{"compound": "reaction HCOOH* → HCO* + OH* on Ir(111) precovered with 1.2 (EtCp) per nm²", "system": "1.61 nm² cell", "method": "rev-vdW-DF2", "remark": "this method missed its lab check on clean surfaces' barriers", "activation barrier from the adsorbed reactant [eV]": 0.27, "reverse activation barrier from the separately adsorbed products [eV]": 0.27}
{"compound": "N₂O(ads) → NO(ads) + N(ads) on Mo(110) at a C₆H₆ precoverage of 1.7 nm⁻²", "system": "1.75 nm² cell", "method": "rev-vdW-DF2", "remark": "this method missed its lab check on clean surfaces' barriers; an adsorbed state may be short-lived; it may split as it lands; the barrier may be too high, as the path starts above the reactants' lowest state; the layer rearranges into a higher form than its reference, and a lower one may exist; a lower path, on which other bonds change too, may exist", "activation barrier from the adsorbed reactant [eV]": 0.77}
{"compound": "reaction Co(acac)2* → Co(acac)* + acac* on Si-terminated CoSi2(111) precovered with 8.1 H per nm²", "system": "1.49 nm² cell, acac: acetylacetonate", "method": "r2SCAN+rVV10//rev-vdW-DF2", "remark": "the same calculation in rev-vdW-DF2 missed its lab check on clean surfaces' barriers; the layer has a lower arrangement that the search missed; DFT didn't follow the whole path; may be bound too weakly, as this method favours another spin", "activation barrier from the adsorbed reactant [eV]": 0.52, "energy of the transition state relative to the gas-phase reactant [eV]": -1.25, "energy of the transition state less that on the clean surface, both relative to the gas [eV]": 0.39}
{"compound": "CH₂C* → CHC* + H* on Al/Cu-terminated θ-CuAl₂(101)", "method": "optB88-vdW//rev-vdW-DF2", "remark": "the same calculation in rev-vdW-DF2 missed its lab check; the surface itself rearranges", "activation barrier from the adsorbed reactant [eV]": 1.19}
{"compound": "reaction tmm* → CH2C(CH)CH2* + H* on Al/Cu-terminated η2-CuAl(001) (axes b < c < a)", "system": "tmm: trimethylenemethane", "method": "rev-vdW-DF2", "remark": "this method missed its lab check", "activation barrier from the adsorbed reactant [eV]": 1.86}
{"compound": "NiCl₂* → NiCl* + Cl* on Al/Ni-terminated NiAl(110) with 3.2 preadsorbed CH₃CH(CH₂)CH₃ per nm²", "system": "0.94 nm² cell", "method": "optB88-vdW//rev-vdW-DF2", "remark": "the same calculation in rev-vdW-DF2 missed its lab check on clean surfaces' barriers; it may split as it lands", "activation barrier from the adsorbed reactant [eV]": 0.45}
{"compound": "reaction Mo((CH3)3CNH)((CH3)3CN)N* → Mo((CH3)3CN)N* + (CH3)3CNH* on Mo/N-terminated β-Mo2N(001)", "method": "r2SCAN+rVV10//rev-vdW-DF2", "remark": "the same calculation in rev-vdW-DF2 missed its lab check", "activation barrier from the adsorbed reactant [eV]": 1.06}
{"compound": "the reaction Si2Cl6* → 2 SiCl3* on Si-terminated NbSi2(10-12) precovered with 6.5 CH3 per nm²", "system": "1.53 nm² cell", "method": "rev-vdW-DF2", "remark": "this method missed its lab check on clean surfaces' barriers; the surface itself rearranges; the layer rearranges into a higher form than its reference, and a lower one may exist; may include a further rebuilding of the surface; further bonds break past the saddle", "activation barrier from the adsorbed reactant [eV]": 1.76}
{"compound": "HfNF₃(a) → HfNF₂(a) + F(a) on HfN(100)-Hf/N", "method": "RPBE//rev-vdW-DF2", "activation barrier from the adsorbed reactant [eV]": 1.23}
{"compound": "reaction Ru(acac)2(CO)2* → Ru(acac)(CO)2* + acac* on Al-terminated RuAl(100) precovered with 4.3 C2H5 per nm²", "system": "1.61 nm² cell, acac: acetylacetonate", "method": "r2SCAN+rVV10//rev-vdW-DF2", "remark": "the same calculation in rev-vdW-DF2 missed its lab check on clean surfaces' barriers; only an estimate, as no saddle converged", "activation barrier from the adsorbed reactant [eV]": 0.73}
{"compound": "the reaction CH2C(O)CHCHCHC* → CH2C(O)CCHCHC* + H* on Pt(111)", "method": "rev-vdW-DF2", "remark": "this method missed its lab check", "activation barrier from the adsorbed reactant [eV]": 0.78}
{"compound": "reaction Ti(N(CH3)2)2Cl2* → Ti(N(CH3)2)2Cl* + Cl* on Si-terminated C54-TiSi2(111) precovered with 8.8 Cl per nm²", "system": "1.36 nm² cell", "method": "optB88-vdW//rev-vdW-DF2", "remark": "the same calculation in rev-vdW-DF2 missed its lab check on clean surfaces' barriers; the surface itself rearranges; the layer rearranges into a lower form than its reference; the barrier may be too high, as the path starts above the reactants' lowest state; the saddle has no imaginary mode on a rigid slab; counts from the reactant's rearranged layer; the top may be too high, as its layer is in a higher form than the reactant's; the search may have missed a lower arrangement of the layer; may include a further rebuilding of the surface", "activation barrier from the adsorbed reactant [eV]": 1.85}